Calculated properties

Formula & System & Theory & Remark & Result \\
\hline
bare β-Si3N4 (0001) surface & Co atom (bonded to 7 C, and to Si of the surface) of intact adsorbed CoCp(CO)2, coverage 0.67 × 10¹⁴ cm⁻² & r2SCAN ΔSCF on r2SCAN+rVV10 geometries & its lab check passed, but had no case like this; the surface is metastable, as it has a lower form; its calibration, in a metal, may not carry over; less sure for a transition metal in a compound & core-level Co 2p3/2 binding energy (from the vacuum level of the adsorbate-free surface, calibrated to one measured line) 785.96 eV \\
pristine Co(0001) & surface Co atom (bonded to 9 Co, and to F of the adsorbate; level with the adsorbate-free surface's top heavy atom; one of 6 alike) beside the adsorbed product of the step WF5* → WF4* + F* (earlier: WF6 dissociates at its bond to F), coverage 1.19 × 10¹⁴ cm⁻² & r2SCAN ΔSCF on r2SCAN+rVV10 geometries & its lab check passed, but had no case like this; its calibration, in a metal, may not carry over; the product may have lower forms; about the mean of a spin-split line & core-level Co 2p3/2 binding energy (from the Fermi level, calibrated to one measured line) 778.32 eV \\